* F6LiRuSr in P312: r²SCAN E_form -2.94 eV per atom
* Au3Ca2Ga4Ni in P-4m2: r²SCAN imaginary part of the interband dielectric function at 3 eV 6.6, imaginary part of the interband dielectric function at 5 eV 5.9